Calculations on an O atom (bonded to 1 In, 1 Ga and 1 Zn at 1.82 to 2.25 Å) in non-crystalline In–Ga–Zn oxide with [In]:[Ga]:[Zn] = 1:1:2 (no defects, quench #5) with r2SCAN with semicore states (remark: such values missed their lab check; a learned potential made the glass) yield a ¹⁷O QCC (C_Q) of 5.57 MHz.
With HSE06 hybrid DFT, we obtain for a vacancy of In in zinc-blende InP in F-43m (charge -1, spin 1, about C2v symmetry, nucleus: In with 4 P at 2.51 to 2.59 Å, 4.91 Å from the atom with the most spin, mean of 2 alike) (remark: a lower, rearranged state exists; the ground state is unsure) a Voronoi spin population of the atom of -0.001 electrons, a s-orbital spin population in the atom's PAW sphere of -0.001 electrons and a p-orbital spin population in the atom's PAW sphere of -0.001 electrons.
With r2SCAN+rVV10, we obtain for paired Gd_Hf and V_O at the 180° DW on (010) in o-Hf0.5Zr0.5O2 (Pca2_1) (tetragonal pattern maintained, in-register polar layers, cation planes alternating along the c axis, defect charge +1, sites (0, 0, 0) and (0.25, -0.25, 0.25) in nonpolar parent coordinates, O site with CN = 3, DW area per defect 53 Å², DW motion keeping each O in its cation tetrahedron) (remark: not checked against measurements; the wall slides freely from some places; a well on the path isn't counted; uncorrected for its images' field, which can attract the wall) a maximum cumulative energy rise as the domain wall passes the defect, easier direction of 0.741 eV and an overall migration barrier of the domain wall past the defect in the harder direction of 0.891 eV.
Calculations on the breaking of the Si-O bond in a cluster model of SiO2, Si(OSiH3)2(OH)-OSiH3, on reaction with F⁻ in the aqueous phase (with 3 extra explicit water molecules and 1 M etchant, via an associative route) with ωB97M-V/SMD//B3LYP-D4 (remark: this method missed its lab check) yield a contribution of the gas-phase electronic energy to Δ‡G at T = 25 °C of -101.0 kJ/mol, a continuum solvation component of the Gibbs free energy barrier at 25 °C of 91.0 kJ/mol, a ZPE contribution to ΔG‡ at 25 °C of 15.6 kJ/mol, a thermal enthalpy correction to ΔG‡ (excluding ZPE) at 25 °C of -7.8 kJ/mol and a contribution of the entropy of activation to ΔG‡ at 25 °C (−TΔS‡) of 76.1 kJ/mol.
Calculations on a free-standing (011) film of 8 cation layers cut from polar orthorhombic (Pca21) HfO2 (polar axis c, at -3% biaxial strain, bare) with r2SCAN on r2SCAN+rVV10 geometries (remark: not checked against measurements) yield a parent-crystal energy at the film's strain, referenced to the bulk monoclinic P21/c phase at zero strain of 153.5 meV per cation.
With r2SCAN+rVV10, we obtain for the ClF3 adsorption complex on OH-covered amorphous InGaZnO4, with 6.9 OH groups/nm² (non-dissociative adsorption, θ = 0.86 nm⁻²) (remark: one small patch, and a learned potential made the glass; the surface is metastable, as it has a lower form; at best metastable, as a reacted form is lower in r2SCAN+rVV10) a shortest interfacial Cl-O bond, adsorbate Cl to substrate O of 2.10 angstrom, a shortest donor-H-to-acceptor distance in O-H···F hydrogen bonds from the surface of 2.02 angstrom and a largest adsorption-induced change in Cl-F bond length of 0.170 angstrom.
With r2SCAN+rVV10, we obtain for Co single atom on pristine GaS monolayer, free-standing (at its final position after adsorption) (remark: this method missed its lab check) an out-of-plane distance from the center plane of the sheet of 2.90 angstrom.
With r2SCAN meta-GGA, we obtain for an In atom (bonded to 6 O at 2.08 to 2.31 Å) in non-crystalline In–Ga–Zn oxide with [In]:[Ga]:[Zn] = 2:1:2 (no defects, quench #3) (remark: such values missed their lab check, which had only other elements; a learned potential made the glass) a ¹¹⁵In C_Q of 120 MHz and a η (EFG) of 0.19.